Calculated properties

| crystal | system | theory | remark | Bader charge on Cu in the ground state [e] | Q_Bader of Cu (final state, incl. core-hole charge) [e] |
|---|---|---|---|---|---|
| clean (111) surface of copper | surface Cu atom (bonded to 9 Cu, and to B and Br of the adsorbate; 0.1 Å above the adsorbate-free surface's top heavy atom; one of 3 alike) beside intact adsorbed BBr3, adsorbed at an areal density of 1.14/nm² | r²SCAN on r²SCAN+rVV10 geometries | at best metastable, as a reacted form is lower | 0.10 | 0.61 |